Q: What does r2SCAN ΔSCF give for an O atom (neighbours Ga at 1.97 Å (which has 5 O), In at 2.13 Å (6 O), In at 2.13 Å (6 O), In at 2.60 Å (5 O); 2.71 Å from the defect) at an O vacancy holding two H (charge 0; as two H on metals; the missing O was bonded to 4 In; nearest metals In at 2.1 Å, In at 2.2 Å, In at 2.4 Å, In at 2.6 Å and In at 3.8 Å) in In-Ga-Zn oxide (amorphous, 3:1:1 metal atomic ratio) (remark: not checked against measurements; a learned potential made the glass; the structure isn't a minimum in HSE06)?
A: The O 1s chemical shift in binding energy, referenced to the average of all O sites in the defect-free film is -0.41 eV.

Q: What does hybrid DFT (HSE06) give for As on Si's site next to interstitial Cl in diamond cubic Si (Fd-3m) (net spin 0 μB at charge +2 and 1 μB at charge +1) (remark: one charge is never the lowest (negative U); the pair isn't bound at some charges; such energies were too low in their lab check)?
A: The vertical emission energy for radiative capture of an electron by the defect in charge state +2 is 0.37 eV, the vertical optical transition energy for electron ionization at q = +1 is 0.81 eV, the Eem^vert (h⁺ capture, initial q = +1) is 0.33 eV and the E_abs for hole photoemission to the valence band from q = +2 (vertical) is 0.77 eV.

Task: estimate the DD-PBE0 on HSE06 geometries result for a pair made of a substitutional N impurity at the O site and an Y monovacancy in C-type yttrium oxide (charge -1, spin 1/2, on the Y site with 6 O at a mean 2.28 Å, about C1 symmetry, nucleus: Y with 5 O at 2.21 to 2.34 Å and 1 N at 2.55 Å, 2.55 Å from the atom with the most spin) (remark: this charge is never the stable one; the isotropic part lacks core polarization).
Answer: ⁸⁹Y isotropic hyperfine coupling constant 5.88 MHz and axial component b of the ⁸⁹Y hyperfine tensor (where A∥ = a + 2b) -0.43 MHz

Task: estimate the HSE06 on r2SCAN geometries result for an O atom (bonded to 2 Ga and 1 Zn at 1.86 to 2.04 Å) in a-GaZnO (Ga:Zn = 1:1) (quenched, defect-free, sample ID 6) (remark: such values missed their lab check; a learned potential made the glass).
Answer: ¹⁷O C_Q 4.71 MHz